DFT (r2SCAN) run on calcium gallium nitride (Ca7Ga3N2) (Cmmm, orthorhombic) finished: magnetic moment = 0.0 μB/atom
r2SCAN+rVV10 run on CuY3GeSe7 (P63, hexagonal) finished: magnetic moment = 0.0 μB/atom
DFT (r2SCAN) run on Ba6Pd2Ag (P-31m) finished: magnetic moment = 0.0 μB/atom
r2SCANh run on Ba3Zr2O7 (I4/mmm) finished: magnetic moment = 0.0 μB/atom
hybrid DFT (HSE06) run on α-bismuth oxide finished: magnetic moment = 0.0 μB/atom
DFT (r2SCAN) run on lithium tin selenide (Li2Sn2Se3) (C2/m, monoclinic) finished: magnetic moment = 0.0 μB/atom
r2SCAN+rVV10 run on NbCdO3Cl (Pnma, orthorhombic) finished: magnetic moment = 0.0 μB/atom
r2SCAN+rVV10 run on Dy3Pd2In3 (P-62m) (remark: 4f moments left out) finished: magnetic moment = 0.0 μB/atom